First-principles data

## Pb₂MgSeTe₂ [#164]
HSEsol results
calculated energy band gap: 0.85 eV

## HfCoNiSi₂ [#119], +2.4% biaxial strain in the (001) plane
GGA-PBE results
calculated energy band gap: 0.00 eV

## Ag₅InBiO₆ [#149]
DFT-LDA results
calculated energy band gap: 0.00 eV

## Fe₆Al₂SnSi₃ [#156]
r2SCAN+rVV10 results
calculated energy band gap: 0.00 eV

## La₃TiAl₂O₉ [#65], +1.6% biaxial strain in the (001) plane
GGA-PBEsol results
calculated energy band gap: 0.00 eV

## Ag₃Ga₃Sn₂ [#25], at 1 GPa
GGA-PBE results
calculated energy band gap: 0.00 eV

## In₂AlAsSb₂ [#156], +3% biaxial strain in the (0001) plane
HSE results
calculated energy band gap: 0.21 eV

## SnWO5 [I4mm], at 6 GPa
B3LYP results
calculated energy band gap: 3.85 eV

## BaMnSb₂ [#139], at 3 GPa
PBE+U results
calculated energy band gap: 0.00 eV

## BiIn₂GaS₆ [#146]
BLYP results
calculated energy band gap: 1.10 eV

## CdS [#186], on the lattice of CdSe
r2SCAN0 results
calculated energy band gap: 2.69 eV
experiment: unstrained CdS (wurtzite, P63mc): band gap 2.42 eV (at Γ)

## SnBr₂ [#62]
GLLB-SC results
calculated energy band gap: 3.90 eV
experiment: band gap 3.4 eV